Calculated properties

* Ta2Si (P63/mmc): DFT-PBEsol formation energy -0.26 eV/atom [lab value: Ta2Si (tetragonal, I4/mcm): formation enthalpy -0.4339 eV/atom]
* V3S2 (I4/mmm): r²SCAN+D3(BJ)-ATM formation energy -0.89 eV/atom
* orthorhombic Ta2MnVPt4 (Cmmm): AM05 (remark: doubtful: it includes the strain energy of another functional's geometry) formation energy -0.58 eV/atom
* La4BiAsSb2 (P2/m): DFT-PBEsol formation energy -1.25 eV/atom